compound  space group  theory  remark  formation energy [eV per atom]
SrCu2CdSb2  P-3m1  PBEsol  -  -0.3
Al$_{2}$NiMn  P4/mmm  HSE06  doubtful: the reference from which the result counts may be unsound  -0.4
Ga$_{2}$Co$_{2}$RhIrHf$_{2}$  P$\bar{4}$m2  TPSS  doubtful: it includes the strain energy of another functional's geometry  -0.7
CaZrPb2O6  F-43m  HSE06  -  -2.0